Dy4Fe6RhGe6 (space group Im-3m) by GGA-PBE -> V/N 16.3 Å^3/atom
In3GaTeSe3 (space group P3m1) by PBE+D3(BJ) (remark: without LO-TO splitting) -> highest-frequency Γ mode without LO–TO splitting 247 cm-1
Ga$_{3}$PAs$_{2}$ (space group Imm2, No. 44) by GGA-PBEsol -> a-axis lattice constant 3.952 angstrom, cell length b 11.85 angstrom, c lattice constant 5.579 angstrom, ρ$_{calc}$ 4.959 g cm⁻³, mean distance to the closest neighbouring atom 2.388 angstrom, shortest As nearest-neighbour distance 2.439 angstrom
MnCoNi6 (space group P4/mmm), +0.8% biaxial strain in the (001) plane by GGA-PBE -> net magnetic moment μ 1.10 μB/atom
CrVF$_{6}$, 2D sheet by GGA-PBEsol (remark: doubtful) -> largest local magnetic moment (spin contribution) 2.843 μB
Ti$_{2}$SrPbO$_{6}$ (space group P4mm, No. 99), keeping the BaSrTi$_{2}$O$_{6}$ lattice by GGA-PBEsol -> mean distance to the closest neighbouring atom 2.056 angstrom, ⟨d⟩ from the Pb site to its 12 NNs 2.814 angstrom
Pt2PdNiSi4 (space group Pm) by MACE-MPA-0 (machine-learned potential) (remark: without LO-TO splitting) -> highest-frequency Γ mode without LO–TO splitting 392 cm-1
Sb$_{2}$Sn$_{2}$O$_{7}$ (space group Fd$\bar{3}$m, No. 227) by MACE-MPA-0 (machine-learned potential) -> longitudinal wave velocity of the polycrystalline aggregate 6.130 km/s, polycrystalline shear wave velocity 3.343 km/s, Debye temperature derived from elastic moduli 465.1 K
Sb2SeTe2, sheet by GGA-PBEsol (remark: doubtful) -> ionization energy 5.46 eV
Cu$_{9}$CeMg$_{2}$ (space group P6$_{3}$/mmc, No. 194), biaxial ε$_{∥}$ = -3%, (11$\bar{2}$0) plane by LDA -> V/N 13.2 Å^3/atom
GaSrGeH (space group P3m1, No. 156) by PET-OMat-S+D3(BJ) (machine-learned potential) -> polycrystalline shear modulus in the Voigt-Reuss-Hill approximation 43.15 GPa, Young's modulus (Voigt–Reuss–Hill average) 101.7 GPa, elastic constant C$_{11}$ 135.6 GPa, elastic constant C$_{12}$ 28.68 GPa, elastic constant C$_{13}$ 24.54 GPa, elastic constant C$_{33}$ 70.13 GPa
TaSi5C6 (space group P3m1) by GFN1-xTB (tight binding) -> V/N 11.7 Å^3/atom
Ga$_{2}$AlN$_{3}$ (space group Imm2, No. 44) by GGA-PBEsol -> V/N 11.1 Å^3/atom
ordered Sn$_{0.5}$Si$_{0.5}$O$_{2}$ (space group F$\bar{4}$3m, No. 216) by LDA -> electron effective mass 0.48 mₑ
ordered GaP$_{0.5}$As$_{0.25}$Sb$_{0.25}$ (space group Cm, No. 8) by GGA-PBEsol -> a-axis lattice constant 13.29 angstrom, cell length b 4.005 angstrom, c lattice constant 6.930 angstrom, ρ$_{calc}$ 4.915 g cm⁻³, mean distance to the closest neighbouring atom 2.402 angstrom, β (conventional cell) 100.1 degrees
SrPr2Mn3O9 (space group C2/c) by PBE+U -> E$_{f}$ -2.81 eV per atom